First-principles data

Ni9HoGe4 (I4/mcm) by GGA-PBE => heat of formation -0.38 eV atom⁻¹
ordered Sn0.5Si0.5Pb2 (P3m1) by GGA-PBEsol (remark: doubtful: it includes the strain energy of another functional's geometry) => heat of formation 0.36 eV atom⁻¹
VWSSe3 (P3m1), in the WMoSSe3 lattice by LDA => net magnetization 0.10 Bohr magnetons per atom
CaTaO3 (Pm-3m), +0.75% uniaxial strain along [110] by GGA-PBEsol => volume per atom 12.7 Å^3/atom
Zr3Si3N8 (C2), at 12 GPa by PET-OMAD-S+D3(BJ) (machine-learned potential) => volume per atom 10.7 Å^3/atom
Ni2Pd (P-3m1), +2% strain applied along the [0001] axis by GGA-PBEsol (remark: doubtful: the run may have ended in a false, metastable or unconverged electronic or spin state) => electronic DOS in a window of about ±0.2 eV centered on the Fermi energy 1.238 states/eV per atom, Fermi-surface average of v_F 2.721 10⁵ m/s, largest on-site spin moment 0.000 μ_B, ΔE vs. the undeformed cell 9.651 meV/atom, applied uniaxial stress (σ > 0 for tension) 35.78 GPa
AlSc2N3 (C2/c), +0.5% biaxial strain parallel to (100) by GGA-PBEsol => longest Al–X distance (X = first-shell neighbor) 2.219 angstrom, (100) out-of-plane strain -0.219 %
Ni2PtPd (R-3m) by GGA-PBEsol => net magnetization 0.52 Bohr magnetons per atom
WTi (Cmmm), -2% biaxial strain parallel to (001) by EAM (force field) => ΔE vs. the undeformed cell 16.81 meV/atom, mean biaxial stress (tension positive) -8.333 GPa
AlScYN3 (Imm2), +3.6% strain applied along the [001] axis by LDA => volume per atom 11.4 Å^3/atom
NbScSr2O6 (I4/m) by SevenNet-l3i5 (machine-learned potential) => heat of formation -3.08 eV atom⁻¹
Hg3CdSTe3 (Pmm2), +0.75% strain applied along the [100] axis by PET-OMAD-S (machine-learned potential) => minimum optical phonon frequency ω_min at the Γ point (imaginary modes negative) 17.60 cm-1
Ru (Im-3m) by r²SCAN => electronic DOS in a window of about ±0.2 eV centered on the Fermi energy 1.882 states/eV per atom, Fermi-surface average of v_F 3.830 10⁵ m/s
YTe (P63/mmc) by GGA-PBE => volumetric mass density 6.052 g/cc, mean nearest-neighbour distance 3.103 angstrom, cell parameter a 4.244 angstrom, cell length c 7.618 angstrom, shortest Y–X distance (X any atom) 3.103 angstrom
VSrKO4 (Pnma), -3% biaxial strain parallel to (100) by GGA-PBE => calculated min. direct gap 3.760 eV
SD-Li2PNO2, (010)-plane biaxial strain: +3%, cell clamped out of plane by r²SCAN => minimum optical phonon frequency ω_min at the Γ point (imaginary modes negative) 192.7 cm-1, orientationally averaged electronic relative permittivity ε_r,∞ 2.819, long-wavelength index of refraction (isotropic average) 1.679